Simulation summary

Formula	Space group	Case	Functional	Remark	Result
Cu2SiSSe2	No. 36	-	MS-PBEl	doubtful: it includes the strain energy of another functional's geometry	formation energy -0.24 eV/atom
zircon-type hafnium silicate	-	neutral antisite Si on the Hf sublattice (Si_Hf), 36-atom cell, from the pure elements	SevenNet-l3i5+D3(BJ) (machine-learned potential)	-	formation energy 6.99 eV
Ag2SiTe3	No. 14	neutral native Si interstitial (Si_i), 24-atom cell, from the pure elements	HSE	doubtful: it includes the strain energy of another functional's geometry	formation energy 2.15 eV
rock-salt silver bromide	-	O at the Br position (O_Br), 1 in 16	GGA-PBEsol	-	substitution energy 1.37 eV
Sr2NaKBr6	No. 146	neutral vacancy on the Br sublattice (V_Br) (site 1 of 2), 30-atom cell	MVS	-	net spin moment of the cell 1.002 μB; largest spin moment on one atom 0.037 μB
BeCN2	No. 119	(100)-oriented surface, 8.9 Å film	r²SCAN+rVV10	-	ionization potential 6.28 eV
Al2PdZr2	No. 127	-	EAM (force field)	doubtful: the cell is unstable against strain in DFT	elastic constant C11 -117.9 GPa; elastic constant C12 327.1 GPa; elastic constant C13 100.6 GPa; elastic constant C33 116.0 GPa; elastic constant C44 29.79 GPa
FePtO2	-	(11-20)-oriented film, about 8 Å thick (on the ordered crystal's own axes), with Co for the outermost Fe	BEEF-vdW	-	magnetic moment 0.36 μB/atom